When atomic Al adsorbed on Al/Co-terminated CoAl(110) is calculated with optB88-vdW//rev-vdW-DF2 (remark: the same calculation in rev-vdW-DF2 missed its lab check), the ΔE_form vs. Al(s) is -0.60 eV.
When atomic H adsorbed on Ru(0001) precovered with 5.9 CH3 per nm² (1.02 nm² cell) is calculated with r2SCAN+rVV10//rev-vdW-DF2 (remark: the same calculation in rev-vdW-DF2 missed its lab check on clean surfaces), the E_form (ref. H2(g)) is -0.60 eV and the ΔE_ads relative to the clean surface (positive = weaker adsorption) is 0.13 eV.
We ran r2SCAN+rVV10//rev-vdW-DF2 on Al(CH3) adsorbate on Al3Ti(110), Al-terminated (remark: the same calculation in rev-vdW-DF2 missed its lab check) and found that its energy of formation from Al(s), CH4(g) and H2(g) is 0.00 eV.
When the CH3CH(CH2)OH/Rh(111) adsorption system is calculated with rev-vdW-DF2 (remark: this method missed its lab check), the formation energy relative to CH4(g), H2O(g) and H2(g) is 1.83 eV.
We ran optB88-vdW//rev-vdW-DF2 on Ta(N(CH3)2)2(NH) adsorbed on N-terminated ε-TaN(10-11) (remark: the same calculation in rev-vdW-DF2 missed its lab check) and found that its E_f (vs. Ta(s), CH4(g), NH3(g), H2(g)) is -1.35 eV.
We ran optB88-vdW//rev-vdW-DF2 on the NBN/Ir(211) adsorption system (remark: the same calculation in rev-vdW-DF2 missed its lab check) and found that its formation energy relative to NH3(g), BH3(g) and H2(g) is -0.64 eV.
We ran optB88-vdW//rev-vdW-DF2 on the Co(CH2CHCH2)(CO)/Co(0001) adsorption system (remark: the same calculation in rev-vdW-DF2 missed its lab check) and found that its E_f (vs. Co(s), CH4(g), H2O(g), H2(g)) is 3.96 eV.
We ran r2SCAN+rVV10//rev-vdW-DF2 on atomic H adsorbed on Al-terminated θ-CuAl2(001) precovered with 15.7 Al per nm² (slab area 1.46 × 10⁻¹⁴ cm² per cell) (remark: the same calculation in rev-vdW-DF2 missed its lab check on clean surfaces) and found that its E_form (ref. H2(g)) is -0.13 eV and its ΔE_ads relative to the clean surface (positive = weaker adsorption) is -0.06 eV.